DFT results

r2SCAN+rVV10 gives Te3SeO8 (P-1) a stiffness matrix element C11 of 67.2 GPa, a stiffness matrix element C12 of 33.9 GPa, a stiffness matrix element C13 of 27.2 GPa, a stiffness matrix element C22 of 83.6 GPa, a stiffness matrix element C23 of 20.0 GPa and a stiffness matrix element C33 of 83.9 GPa.

DFT-r2SCAN gives Ba₂CaBiO₆ (#148) a Drude plasma energy ħΩ_p of 1.24 eV, a Fermi-surface rms average of vF of 1.25 ×10⁵ m/s, a ρ0λ product of 43.3 ×10⁻¹⁶ Ω m², a minimum unscreened plasma frequency of 1.11 eV, a plasma frequency along the direction where it is highest of 1.47 eV and an electrical resistivity times electron mean free path (ρ·λ) for transport along the best axis of 31.1 ×10⁻¹⁶ Ω m².

DFT-r2SCAN gives Hf3Zr3TiN8 (R-3m) a main component Vzz of the EFG tensor at Hf of -4.63 ×10²¹ V/m², an electric field gradient asymmetry η at the hafnium nucleus of 0.93, a Hf NQCC (absolute value) of 377 MHz, a highest ν_NQR(Hf) of 73.3 MHz, a main component Vzz of the EFG tensor at Zr of -2.03 ×10²¹ V/m² and an electric field gradient asymmetry η at the zirconium nucleus of 0.58.

r2SCAN+U predicts that Ag₅Cu₂F₁₂ (#8) has a mean atoms-in-molecules (AIM) charge on Ag of 1.09 e, a mean atoms-in-molecules (AIM) charge on Cu of 1.44 e and a mean atoms-in-molecules (AIM) charge on F of -0.69 e.